Simulation summary

compound, space group, system, functional, remark, result
platinum replacing one host atom in the outermost plane of the tungsten (110) surface, -, -, RPBE on rescaled rev-vdW-DF2 geometries, the same calculation in rev-vdW-DF2 missed its lab check on pure metals, "E_sub (Pt replacing W, solid Pt and W as references) -0.85 eV; impurity segregation energy, E(this site) − E(same site type 4.4 Å deep) -1.72 eV"
Mg2TiIr5B2, P4/mbm, r2SCAN structure, PBEsol, -, "ρ₀λ product along a (constant mean free path approximation) 29.8 ×10⁻¹⁶ Ω m²; (ρ₀λ)_c, constant mean free path 13.8 ×10⁻¹⁶ Ω m²; resistivity times electron mean free path (same λ for all states, from the directional mean of the conductivity) 21.5 ×10⁻¹⁶ Ω m²"
Rh(111) at a terrace loading of 4.0 Cl/nm², -, "etch step *RhCl + *Cl → RhCl2(g) (the Rh is an adatom, and takes Cl from the terrace), simulation cell with a 0.99 nm² cross-section parallel to the surface", r²SCAN+rVV10, r2SCAN+rVV10's magnetism here may be an artefact, "Rh-Cl separation at the saddle point (bond formed in the reaction) 2.66 Å; Rh-Cl interatomic distance at the saddle point, shorter of two bonds the reaction breaks 2.40 Å; Rh–Cl distance at the saddle point, longer of two bonds broken by the reaction 2.64 Å; lower bound on the imaginary-mode wavenumber of the transition state 83 cm⁻¹"
the gas-phase dissociative electron attachment e⁻ + InH2(OEt) → InH2 + OEt⁻, -, -, PBE0-D3(BJ)//ωB97X-D3(BJ), not checked against measurements, thermodynamic threshold (T = 0 K) 1.65 eV
adsorbed SiCH3 on the Ni-terminated (100) surface of δ-Ni2Si (axis convention b < a < c), -, -, rev-vdW-DF2, -, shortest adsorbate-to-substrate Si–Ni bond distance 2.34 Å; minimum Si(ads)-Si(surf) bond distance 2.53 Å; length of the C–H bond in the adsorbed state 1.10 Å; length of the C–Si bond in the adsorbed state 1.89 Å
hexagonal LiIr, #187, relaxed using the r2SCAN functional, HSE06, -, Fermi velocity averaged over the Fermi surface 9.77 ×10⁵ m/s
gas-phase dissociative attachment (e + Ti(NCO)4 → NCO + Ti(NCO)3⁻), -, -, ωB97M-V//ωB97X-D3(BJ), not checked against measurements; far from the other functionals, thermodynamic threshold (T = 0 K) 1.69 eV
gas-phase reaction Si(CH3)3(N(CH3)2) + Si(CH3)(OSiH3)3 → Si(CH3)4 + Si(OSiH3)3(N(CH3)2), -, second reactant: a molecular model of a methyl; surface modeled: a low-k organosilicate, ωB97M-V//ωB97X-D3(BJ), not checked against measurements, "ΔH‡ (298 K, singlet path, vs. separated reactants) 214.6 kJ/mol"
ZrO2 (Pca2₁) doped with Te at 3.12% of the cation sublattice, -, "zero external stress, single Zr31TeO64 SQS cell, concerted ferroelectric switching via tetragonal geometry", r²SCAN+rVV10, -, mean anion travel with respect to the cation sublattice 0.569 Å; effective charge of an anion over its travel -1.93 e
monoclinic IGZO, #10, "substitutional Si on the Ga site complexed with a Ga-site vacancy, Ga and Zn ordered in rows, charge -2, C1 symmetry, local vibrational mode: the 4th highest of 4, mainly a stretch of O-Si", r2SCAN, -, mode kinetic energy fraction on O at 1.68 Å from the defect's Si 0.39; fraction of the mode's kinetic energy localized on the defect's Si atom 0.31; mode kinetic energy fraction on O at 1.67 Å from the defect's Si 0.18; mode kinetic energy fraction on O at 1.65 Å from the defect's Si 0.04
dimerized Si(100)-(2×1) surface saturated with one H atom per dimer atom, -, "reaction Si-H* + Si2Cl6 → Si-Cl* + SiH(SiCl3)Cl2, 1.18 nm² surface unit cell, gas-phase pressure of 10 Pa", transition-state theory on optB88-vdW//r²SCAN+rVV10, r2SCAN+rVV10 missed its lab check on sticking probabilities, "Arrhenius E_a of the reaction from the adsorbed state at 250 °C 1.39 eV; lg(k/s⁻¹) for the reaction starting from the adsorbed state, 250 °C -0.7; log10 of the reverse rate constant in s⁻¹ at 250 °C -0.1; log10 of the reactive sticking coefficient at 250 °C -12.7"
free-standing (011) slab of polar orthorhombic (Pca21) Hf0.5Zr0.5O2 with 8 cation layers, -, "1×2 slab, polar along c, layer-by-layer Hf/Zr ordering, each 75 Å² cell carrying 3 added OH⁻ on its positive face and as many H⁺ on its negative face", one-shot HSE06 on r²SCAN+rVV10 orbitals and geometries, this method missed its lab check; it may have no barrier to the lower form; sensitive to the arrangement of H; only metastable; the k-mesh can miss a band edge, depth of the bulk valence band maximum below the vacuum level of the positive polar face 7.59 eV; IE from the bulk valence band edge (P⁻ face) 7.51 eV
Cr(CO)5(g) dissociating to Cr(CO)4(g) and CO(g), -, -, B2GP-PLYP-D3(BJ)//ωB97X-D3(BJ), not checked against measurements, BDE at 0 K 1.83 eV
cyclo[CCH2CH2CCHCH2CH2CH](ads) + O(ads) → cyclo[CCCH2CH2CCHCH2CH2](ads) + OH(ads) on Ir(211), -, -, rev-vdW-DF2, this method missed its lab check; a much lower path may exist, reaction barrier referenced to the separately adsorbed reactants 1.78 eV
gaseous (COF)2, -, name: oxalyl fluoride, ωB97X-D3(BJ), -, length of the C–F bond 1.327 Å; length of the C–O bond 1.176 Å; r(C-C) 1.539 Å
surface reaction Al(C2H5)3Br(ads) + TaBr4(ads) → Al(C2H5)2Br(ads) + Ta(C2H5)Br4(ads) on Al-terminated Al3Ta(110), -, -, r²SCAN+rVV10//rev-vdW-DF2, "the same calculation in rev-vdW-DF2 missed its lab check; the barrier may be too low, as DFT didn't follow the whole path", reaction barrier referenced to the separately adsorbed reactants 1.80 eV
monoclinic Ni4Au2Si7, #12, "r2SCAN-relaxed structure, b < c < a", HSE06, -, Fermi velocity averaged over the Fermi surface 9.91 ×10⁵ m/s
free pair of neutral antimony and hafnium atoms, -, in the lowest electronic state located, scalar-relativistic r²SCAN, -, energy gap between the two lowest electronic configurations found at 1.1 Å 0.50 eV; energy gap between the two lowest electronic configurations found at 1.3 Å 0.88 eV; energy gap between the two lowest electronic configurations found at 1.4 Å 0.04 eV; energy gap between the two lowest electronic configurations found at 1.5 Å 0.34 eV; energy gap between the two lowest electronic configurations found at 1.6 Å 0.61 eV; energy gap between the two lowest electronic configurations found at 1.8 Å 0.23 eV
low quartz (silica), -, "substitutional Hf on the Si site complexed with an O interstitial, charge -2, atom: Si with 5 O at 1.68 to 1.75 Å, 1.4 Å from the defect", r2SCAN, -, net Bader charge on Si in the ground state 3.23 e; Δq_Bader(Si) relative to the pristine bulk 0.00 e
InP (F-43m) at 6.25% Si occupancy of the In site (1.2×10²¹ Si atoms per cm³), -, "periodic doping, neutral charge state, lattice vectors held at pristine r2SCAN+rVV10 values, SOC off", HSE06 on r²SCAN geometries, not checked against measurements, Fermi energy measured from the bottom of the conduction band for rigid filling of the undoped host bands with as many electrons 1.088 eV; N(E_F) of the undoped host with rigid bands filled to the same electron concentration 7.3e+21 per eV per cm³
amorphous In-Ga-Zn oxide (In:Ga:Zn = 3:1:2), -, "O atom (bonded to 2 In and 2 Ga; 3.38 Å from the defect) at an O vacancy (charge 0; the missing O was bonded to 1 In, 1 Ga and 2 Zn; nearest metals In at 1.4 Å, Zn at 1.8 Å, Zn at 2.6 Å, Ga at 3.0 Å and Ga at 3.6 Å)", HSE06 on r²SCAN geometries, such values missed their lab check; a learned potential made the glass, ¹⁷O QCC (C_Q) -4.00 MHz
the gas-phase reaction GaCl → Ga + Cl, -, -, PBE0-D3(BJ), not checked against measurements, "bond strength as the dissociation enthalpy at T = 298 K 458.6 kJ/mol; entropy of reaction, ΔS_rxn (T = 298 K, P = 1 bar) 93 J/(mol K)"
acac adsorbed on Ru/Si-terminated CsCl-type RuSi(110), -, acac: acetylacetonate, rev-vdW-DF2, this method missed its lab check, "energy of formation from CH4(g), H2O(g) and H2(g) 4.53 eV"
monoclinic gallium oxide, -, "O interstitial complexed with an O interstitial, charge +1, spin 1/2, about C1 symmetry, nucleus: O with 1 O at 1.31 Å and 2 Ga at 2.03 to 2.08 Å, 1.31 Å from the atom with the most spin", r²SCAN on HSE06 geometries, this charge is never the stable one, eQV_zz/h at the ¹⁷O nucleus -13.2 MHz; net spin within the atom's Voronoi cell 0.376 electrons